## chalcopyrite copper gallium telluride
r2SCAN results
cell volume per atom: 27 Å³ per atom

## O₆Ra₂SbY (space group Fm-3m)
DSH results
calculated band gap: 6.9 eV

## strontium hafnium zirconium oxide Sr₂Hf₂ZrO₈ (space group C2/m)
HSE06 results
ρ_calc: 6.300 g/cm^3
mean nearest-neighbor separation: 2.129 Å
unit-cell edge length a: 11.86 Å
b-axis lattice constant: 6.515 Å
lattice parameter c: 5.480 Å
β (conventional cell): 110.7 degrees

## SeSr₂Te (space group R3m)
PET-OMAD-S (machine-learned potential) results
direction-averaged lattice contribution to the thermal conductivity at 300 K: 3.725 W/(m·K)
basal-plane (⊥ c) lattice thermal conductivity at T = 300 K: 3.590 W/(m·K)
κL,c(300 K): 3.995 W/(m·K)
orientation-averaged phonon thermal conductivity at 300 K for isotopically pure material: 3.799 W/(m·K)